DFT results

compound & symmetry & system & functional & average bond length from Sb to its 6 closest atoms [Å] \\
\hline
orthorhombic TaSbNb$_2$C$_2$S$_2$ & Pmm2 & periodic 1/1 multilayer & PBEsol & 2.838 \\